SiClCH3* → CH3* + SiCl* on Si-terminated Mo5Si3(110)
functional: r²SCAN+rVV10//rev-vdW-DF2
remark: the same calculation in rev-vdW-DF2 missed its lab check
activation barrier from the adsorbed reactant: 1.65 eV